First-principles data

- Zr3Cu4Si2 in P-62m: DFT-r2SCAN solar absorption efficiency of a flat surface 47 %, plasmonic figure of merit −ε′/ε″ at 532 nm 0.00, optical reflectivity at a wavelength of 532 nm 53 %, light transmittance τ<sub>v</sub> of a layer of thickness 10 nm under daylight illumination 19 %, reflectance difference between polarizations at 532 nm 13 points, plasma frequency anisotropy ω<sub>p</sub>,mid/ω<sub>p</sub>,max along the principal axes 0.87
- LuNi<sub>2</sub>Si<sub>2</sub> in I4/mmm: DFT-r2SCAN solar absorption efficiency of a flat surface 41 %, plasmonic figure of merit −ε′/ε″ at 633 nm 0.26, optical reflectivity at a wavelength of 633 nm 51 %, reflectance difference between polarizations at 633 nm 12 points, plasma frequency anisotropy ω<sub>p</sub>,mid/ω<sub>p</sub>,max along the principal axes 0.76